First-principles data

Sn<sub>3</sub>Au<sub>5</sub>In<sub>6</sub>Ag in No. 1, neutral Sn-on-Au antisite (next to 1 Ag, 6 In and 1 Sn), 30-atom cell by r2SCAN+D3(BJ)-ATM => density of states within about 0.4 eV of the Fermi energy 0.319 states/eV per atom
Al<sub>5</sub>CoCr in No. 123, neutral Al vacancy defect (11-fold site), 28-atom cell by r2SCAN meta-GGA => density of states within about 0.4 eV of the Fermi energy 0.424 states/eV per atom, degree of spin polarisation around E<sub>F</sub> 6.55 %, net magnetic moment of the simulation cell (spin only) 12.9 μ_B, largest on-site spin moment 3.003 μ_B
Zn<sub>11</sub>CoMg in No. 2, In-for-Zn substitution (next to 1 Co, 2 Mg and 9 Zn), 1 in 22 by HISS => density of states within about 0.4 eV of the Fermi energy 0.261 states/eV per atom
Ag<sub>5</sub>Pt in No. 123 by DFT (PBEsol) => density of states within about 0.4 eV of the Fermi energy 0.386 states/eV per atom
CoPt3 in Pm-3m, Ti substituting for Co, 1 in 8 by r2SCAN meta-GGA => density of states within about 0.4 eV of the Fermi energy 0.776 states/eV per atom, degree of spin polarisation around E<sub>F</sub> -13.40 %, net magnetic moment of the simulation cell (spin only) 19.97 μ_B, largest on-site spin moment 2.258 μ_B
Ni<sub>2</sub>PtMo in No. 62, neutral Ni vacancy defect (site 1 of 2), 32-atom cell by BEEF-vdW => density of states within about 0.4 eV of the Fermi energy 0.836 states/eV per atom
NiCa<sub>2</sub>C<sub>2</sub> in No. 164, neutral Ni vacancy defect, 30-atom cell by HSE06 hybrid DFT => density of states within about 0.4 eV of the Fermi energy 0.426 states/eV per atom
Nb<sub>7</sub>TaAsP<sub>7</sub> in No. 3, neutral As-on-P antisite (site 3 of 5), 32-atom cell by DFT (PBEsol) => density of states within about 0.4 eV of the Fermi energy 0.247 states/eV per atom
Sn<sub>2</sub>Pd<sub>4</sub>ScY in No. 166, Sb-for-Sn substitution, 1 in 8 by DFT (PBEsol) => density of states within about 0.4 eV of the Fermi energy 0.481 states/eV per atom
V4Ni5 in I4/mmm by DFT (PBEsol) => density of states within about 0.4 eV of the Fermi energy 1.179 states/eV per atom
PdMg<sub>2</sub>Sr in No. 63, neutral Mg vacancy defect, 32-atom cell by r2SCAN+D3(BJ)-ATM+SOC => density of states within about 0.4 eV of the Fermi energy 0.520 states/eV per atom
SnAu<sub>5</sub> in No. 155, Lu-for-Au substitution (next to 10 Au and 2 Sn), 1 in 20 by N12 => density of states within about 0.4 eV of the Fermi energy 0.321 states/eV per atom
monoclinic V<sub>6</sub>C<sub>5</sub> in No. 12, neutral C vacancy defect (site 1 of 3), 33-atom cell by TM => density of states within about 0.4 eV of the Fermi energy 0.502 states/eV per atom
InGaCuO4 in Cm by SCAN => density of states within about 0.4 eV of the Fermi energy 0.098 states/eV per atom, degree of spin polarisation around E<sub>F</sub> -88.06 %, largest on-site spin moment 0.705 μ_B
Sn<sub>2</sub>Al<sub>3</sub>CoSc<sub>3</sub> in No. 157, In-for-Al substitution, 1 in 9 by MS-PBEl => density of states within about 0.4 eV of the Fermi energy 0.428 states/eV per atom
Ti2Ni2Ag in P4/mbm, Ta substituting for Ti, 1 in 12 by DFT-LDA => density of states within about 0.4 eV of the Fermi energy 0.900 states/eV per atom